First-principles data

tetragonal PdNiRh<sub>4</sub>La<sub>2</sub>B<sub>2</sub> (space group I4/mmm), uniaxial strain ε = -1.5% along [001] by HSE06 -> calculated band gap 0.00 eV
rhombohedral strontium hafnate (SrHfO<sub>3</sub>) (space group R-3c) by DD-RSH-CAM -> calculated band gap 7.09 eV; vs expt.: SrHfO3 (cubic perovskite, Pm-3m): band gap = 6.1 eV